First-principles data

When a neutral silicon-site vacancy (VSi) (4-fold site) in Ca2TaIr4Si3 (space group No. 115) (simulation box of 30 atoms) is calculated with vdW-DF-cx, the density of states within about 0.4 eV of the Fermi level is 0.450 states/eV per atom.

We ran HSEsol on a 2D sheet of magnesium diiodide (space group No. 156) (4-layer-thick film) and found that its mean electron mass is 0.38 electron masses.

We ran GGA-PBEsol on a film, in (100) orientation, of YMnFeGe2 (thickness ≈ 8 Å, Cr substituted for the outermost Mn) and found that its density of states within about 0.2 eV of the Fermi level is 0.705 states/eV per atom, its spin polarisation near the Fermi level is -27.64 % and its largest spin moment on one atom is 2.667 μB.

We ran r²SCAN on La2Pd6In(10-11) (space group No. 164) (15.5-Å-thick slab) and found that its work function is 2.8 eV.

We ran HSE on Cu4MnSe4 (space group No. 121) and found that its calculated band gap is 0.0 eV.

We ran r²SCAN on carbon on the nitrogen site (CN) (site 2 of 4) in Sc5GaN6 (space group No. 47) (site fraction 1/24) and found that its lattice constant a is 3.158 Å, its lattice constant b is 4.496 Å, its lattice constant c is 9.420 Å, its mean distance from the doped site to its 6 nearest neighbours is 2.232 Å and its change in volume per atom is 0.602 %.

When the (001) surface of GaAl4N5 (space group Immm) (21.7 Å film) is calculated with HSE, the calculated smallest direct gap is 2.376 eV.

We ran r²SCAN on the (010) surface of CoCu3 (space group C2/m) (4.9 Å film) and found that its surface energy is 1.9 J/m².